Computed values

According to DFT (PBEsol), Ba4Cl4Si (C2/m) has a ΔH_f of -1.84 eV/atom.

According to hybrid DFT (HSE06), Co4Ni3Pt (P3m1) has a ΔH_f of -0.13 eV/atom.

At the DFT (LDA) level, BiNbO6Sn2 (R3) (remark: doubtful: it includes the strain energy of another functional's geometry) shows a ΔH_f of -1.94 eV/atom.

At the hybrid DFT (HSE06) level, MoNiTi3V3 (R-3) shows a ΔH_f of -0.01 eV/atom.